First-principles data

With DFT-r2SCAN, we obtain for Y2CS (space group R-3m) a net magnetization of 0.00 Bohr magnetons per atom.
With DFT-HSE06, we obtain for tetragonal BiCu<sub>2</sub>In<sub>3</sub>Te<sub>4</sub> (space group I-4m2) an average volume per atom of 32.1 A^3/atom.